Simulation summary

r²SCAN+rVV10 run on one Sn atom on free-standing monolayer 1H-MoS2 with a vacancy of one Mo and three of its S neighbours (cut from the upper face), where it lands from above, in a periodic sheet of 77 atoms finished: ε_HOMO relative to E_vac on the atom's side = -5.48 eV, bottom empty electronic level, measured from the vacuum level on the side where the atom sits = -5.08 eV
r²SCAN+rVV10 run on single Cr atom on S-deficient freestanding monolayer GaS, one S atom removed from the top surface, where it lands from above, in a periodic sheet of 63 atoms finished: ε_HOMO relative to E_vac on the atom's side = -5.21 eV, bottom empty electronic level, measured from the vacuum level on the side where the atom sits = -4.02 eV
r²SCAN+rVV10 run on single Hf atom on S-deficient freestanding monolayer GaS, one S atom removed from the top surface, where it lands from above, in a periodic sheet of 63 atoms finished: ε_HOMO relative to E_vac on the atom's side = -5.18 eV, bottom empty electronic level, measured from the vacuum level on the side where the atom sits = -3.90 eV
HSE06+rVV10 on r²SCAN+rVV10 geometries run on single Hf adatom on a free-standing pristine 1T-SnS₂ monolayer, where it lands, in a periodic sheet of 48 atoms (remark: the spin state depends on the k-mesh) finished: ε_HOMO relative to E_vac on the atom's side = -5.01 eV, bottom empty electronic level, measured from the vacuum level on the side where the atom sits = -4.72 eV
HSE06+rVV10 on r²SCAN+rVV10 geometries run on single Zr adatom on a free-standing pristine 1T-HfS₂ monolayer, where it lands, in a periodic sheet of 48 atoms finished: ε_HOMO relative to E_vac on the atom's side = -4.89 eV, bottom empty electronic level, measured from the vacuum level on the side where the atom sits = -4.32 eV
HSE06+rVV10 on r²SCAN+rVV10 geometries run on Sn on free-standing 1L h-BN with a V_B whose 3 under-coordinated rim atoms are replaced by O, where it lands, in a periodic sheet of 71 atoms finished: ε_HOMO relative to E_vac on the atom's side = -4.07 eV, bottom empty electronic level, measured from the vacuum level on the side where the atom sits = -2.24 eV
HSE06+rVV10 on r²SCAN+rVV10 geometries run on one W atom on suspended single-layer 1H-WS₂ with two adjacent S2 double vacancies, each an empty column, where it lands, in a periodic sheet of 77 atoms finished: ε_HOMO relative to E_vac on the atom's side = -5.49 eV, bottom empty electronic level, measured from the vacuum level on the side where the atom sits = -4.33 eV
r²SCAN+rVV10 run on single W adatom on suspended single-layer 1H-MoS₂ containing one S vacancy in its upper face, at 2% biaxial tension, where it lands from above, in a periodic sheet of 80 atoms finished: ε_HOMO relative to E_vac on the atom's side = -5.40 eV, bottom empty electronic level, measured from the vacuum level on the side where the atom sits = -4.81 eV
r²SCAN+rVV10 run on one Sr atom on free-standing monolayer h-BN with a six-atom hole (one ring), where it lands, in a periodic sheet of 66 atoms finished: ε_HOMO relative to E_vac on the atom's side = -4.85 eV, bottom empty electronic level, measured from the vacuum level on the side where the atom sits = -2.96 eV
HSE06+rVV10 on r²SCAN+rVV10 geometries run on one Al atom on free-standing monolayer 1T-PtS2 with one S vacancy in the upper face, where it lands from above, in a periodic sheet of 47 atoms finished: ε_HOMO relative to E_vac on the atom's side = -6.04 eV, bottom empty electronic level, measured from the vacuum level on the side where the atom sits = -5.61 eV
HSE06+rVV10 on r²SCAN+rVV10 geometries run on one Cu adatom on free-standing monolayer 1H-MoS₂ with two S vacancies, one per face at the closest possible separation, under 6% biaxial tensile strain, where it lands, in a periodic sheet of 79 atoms finished: ε_HOMO relative to E_vac on the atom's side = -6.02 eV, bottom empty electronic level, measured from the vacuum level on the side where the atom sits = -5.29 eV
HSE06+rVV10 on r²SCAN+rVV10 geometries run on one Al atom on free-standing monolayer 1T-PtSe2 with two Se vacancies, one in each face and as close as they can be, where it lands, in a periodic sheet of 46 atoms finished: ε_HOMO relative to E_vac on the atom's side = -5.57 eV, bottom empty electronic level, measured from the vacuum level on the side where the atom sits = -5.04 eV
r²SCAN+rVV10 run on Pd adatom on free-standing 1L 1H-MoS₂ with a MoS6 nanopore (one Mo and all six S bonded to it absent), where it lands, in a periodic sheet of 74 atoms finished: ε_HOMO relative to E_vac on the atom's side = -5.85 eV, bottom empty electronic level, measured from the vacuum level on the side where the atom sits = -5.51 eV
HSE06+rVV10 on r²SCAN+rVV10 geometries run on single Sb adatom on a free-standing pristine 1T-ZrS₂ monolayer, where it lands, in a periodic sheet of 48 atoms (remark: the spin state depends on the k-mesh) finished: ε_HOMO relative to E_vac on the atom's side = -4.96 eV, bottom empty electronic level, measured from the vacuum level on the side where the atom sits = -4.70 eV
HSE06+rVV10 on r²SCAN+rVV10 geometries run on Sb adatom on free-standing 1L 1H-WSe₂ with a WSe6 nanopore (one W and all six Se bonded to it absent), where it lands, in a periodic sheet of 74 atoms finished: ε_HOMO relative to E_vac on the atom's side = -5.58 eV, bottom empty electronic level, measured from the vacuum level on the side where the atom sits = -5.00 eV
r²SCAN+rVV10 run on one K atom on free-standing monolayer 1H-WS2 with one W vacancy, where it lands, in a periodic sheet of 80 atoms finished: ε_HOMO relative to E_vac on the atom's side = -4.47 eV, bottom empty electronic level, measured from the vacuum level on the side where the atom sits = -4.16 eV
r²SCAN+rVV10 run on one Sn atom on suspended single-layer 1H-WS₂ with two adjacent S2 double vacancies, each an empty column, where it lands, in a periodic sheet of 77 atoms finished: ε_HOMO relative to E_vac on the atom's side = -5.62 eV, bottom empty electronic level, measured from the vacuum level on the side where the atom sits = -4.90 eV
HSE06+rVV10 on r²SCAN+rVV10 geometries run on one Au atom on free-standing pristine monolayer 1T-HfSe2, where it lands, in a periodic sheet of 48 atoms (remark: the spin state depends on the k-mesh) finished: ε_HOMO relative to E_vac on the atom's side = -5.05 eV, bottom empty electronic level, measured from the vacuum level on the side where the atom sits = -4.73 eV
r²SCAN+rVV10 run on one Al atom on free-standing monolayer 1H-MoS2 with one S vacancy in the upper face, where it lands from above, in a periodic sheet of 80 atoms finished: ε_HOMO relative to E_vac on the atom's side = -5.80 eV, bottom empty electronic level, measured from the vacuum level on the side where the atom sits = -4.94 eV
r²SCAN+rVV10 run on isolated Co atom on suspended defect-free single-layer h-BN, strained 2% biaxially in tension, where it lands, in a periodic sheet of 72 atoms finished: ε_HOMO relative to E_vac on the atom's side = -3.96 eV, bottom empty electronic level, measured from the vacuum level on the side where the atom sits = -2.12 eV
HSE06+rVV10 on r²SCAN+rVV10 geometries run on one V atom on free-standing monolayer 1T-HfS2 with one S vacancy in the upper face, where it lands from above, in a periodic sheet of 47 atoms (remark: the spin state depends on the k-mesh) finished: ε_HOMO relative to E_vac on the atom's side = -4.77 eV, bottom empty electronic level, measured from the vacuum level on the side where the atom sits = -4.45 eV
HSE06+rVV10 on r²SCAN+rVV10 geometries run on single Mn atom on a freestanding h-BN sheet, one layer thick, with a divacancy, where it lands, in a periodic sheet of 70 atoms finished: ε_HOMO relative to E_vac on the atom's side = -5.54 eV, bottom empty electronic level, measured from the vacuum level on the side where the atom sits = -2.88 eV
HSE06+rVV10 on r²SCAN+rVV10 geometries run on single Cu adatom on a free-standing pristine 1T-HfS₂ monolayer, where it lands, in a periodic sheet of 48 atoms (remark: the spin state depends on the k-mesh) finished: ε_HOMO relative to E_vac on the atom's side = -5.09 eV, bottom empty electronic level, measured from the vacuum level on the side where the atom sits = -4.78 eV
r²SCAN+rVV10 run on single Mo adatom on a free-standing pristine InSe monolayer, where it lands, in a periodic sheet of 64 atoms finished: ε_HOMO relative to E_vac on the atom's side = -4.33 eV, bottom empty electronic level, measured from the vacuum level on the side where the atom sits = -4.01 eV